compound & space group & system & theory & remark & result \\
\hline
Ge7S2Se2Te3 & Cm & neutral Se vacancy (site 2 of 2), 56-atom cell & DD-PBE0 & - & calculated highest occupied to lowest unoccupied eigenvalue gap 0.061 eV \\
TiW3 & R-3m & - & GGA-PBEsol & - & ΔE$_{f}$ -0.07 eV atom⁻¹ \\
Co1 Fe5 Mn1 Ni5 & P4mm & - & SevenNet-0 (machine-learned potential) & - & isotropic shear modulus μ (Hill approximation) 58.98 GPa; isotropic Young's modulus in the Voigt–Reuss–Hill (VRH) scheme 157.6 GPa; C$_{11}$ 249.8 GPa; C$_{12}$ 78.56 GPa; C$_{13}$ 140.2 GPa; C$_{33}$ 236.6 GPa \\
In7P3As4 & R3 & O substituting for P, 1 in 6 & LDA & - & calculated highest occupied to lowest unoccupied eigenvalue gap 0.000 eV \\
Mn1 Pd4 & I4/m & (0 0 1)-oriented surface, 5.9 Å thick film & GGA-PBEsol & not the ground state & E$_{vac}$ − E$_{F}$ 4.93 eV \\
As1 Ga2 In2 P3 & Fmm2 & neutral vacant arsenic site (Va$_{\mathrm{As}}$), 32 atoms per supercell & GGA-PBEsol & doubtful: the moment doesn't fit the electron count, so bands are partly filled on this k-mesh & net spin magnetisation per cell 0.776 μB; largest atomic spin magnetic moment 0.072 μB \\
lithium orthoantimonate & P2/c & - & r²SCAN & doubtful & hole conductivity effective mass (directional harmonic mean) 1.849 m_0 \\
barium cobalt tantalate & P$\bar{3}$m1 & tungsten dopant on a tantalum site (W$_{\mathrm{Ta}}$), 1 out of 4 & r²SCAN+rVV10 & - & calculated largest energy gap near the Fermi level 0.439 eV; calculated highest occupied to lowest unoccupied eigenvalue gap 0.000 eV \\